HSE06 ΔSCF gives an As atom (bonded to 1 Al at 2.33 Å and 2 Ga at 2.38 to 2.41 Å; 3.8 Å from the defect's centre; 1.1 Å into the GaAs from the interface) at an As dangling bond (backed by two Ga) (charge -1; 0.5 Å into the GaAs from the interface) in a stack of Al2O3 on GaAs(001) (As-term.) (remark: atoms' shifts narrowly missed their lab check; one small model of the interface) an As 3d core-level shift (CLS) referenced to the same atom in the defect-free cell of -0.32 eV. r²SCAN ΔSCF predicts that the Te_As–Cu_Ga pair in AsGa (charge -1, atom: As with 1 Cu at 2.34 Å and 3 Ga at 2.42 Å, 2.3 Å from the defect) (remark: such values missed their lab check; one k-point can split like atoms by about 0.3 eV) has an As 3d core-electron binding energy shift (ΔCEBE) relative to the pristine lattice of -0.69 eV, an initial-state term of ΔE_B(As 3d) (defective minus perfect crystal) of -0.71 eV and a final-state contribution to the As 3d core-level shift relative to the perfect crystal of 0.02 eV. PBEsol ΔSCF on r²SCAN geometries gives the H_i–As_B pair in cubic AsB (space group F-43m, no. 216) (charge +1, atom: As with 3 B at 2.04 to 2.06 Å and 1 As at 2.35 Å, bonded to the defect's own As) (remark: such values missed their lab check; one k-point can split like atoms by about 0.3 eV) an As 3d core-electron binding energy shift (ΔCEBE) relative to the pristine lattice of 0.74 eV. r²SCAN ΔSCF on HSE06 geometries predicts that an As atom (bonded to 1 Al at 2.47 Å, 1 Ga at 2.53 Å, 1 As at 2.54 Å and 1 In at 2.73 Å; 2.5 Å from the defect's centre; 1.3 Å into the In0.5Ga0.5As from the interface) at an As dangling bond (backed by one Al, one Ga and one In) (charge +1; 1.1 Å into the In0.5Ga0.5As from the interface) in a stack of Al2O3 on In0.5Ga0.5As(001) (As-term.) (remark: atoms' shifts narrowly missed their lab check; one small model of the interface; the alloy is an ordered stand-in; a final state kept from drawing electrons into an empty level) has an As 3d core-level shift (CLS) referenced to the same atom in the defect-free cell of 1.06 eV. r²SCAN ΔSCF predicts that the H_i–Be_Al pair in AlAs (charge 0, atom: As with 1 H at 1.53 Å and 3 Al at 2.47 Å, 1.5 Å from the defect) (remark: such values missed their lab check; one k-point can split like atoms by about 0.3 eV) has an As 3d core-electron binding energy shift (ΔCEBE) relative to the pristine lattice of 0.72 eV, an initial-state term of ΔE_B(As 3d) (defective minus perfect crystal) of 0.64 eV and a final-state contribution to the As 3d core-level shift relative to the perfect crystal of 0.08 eV.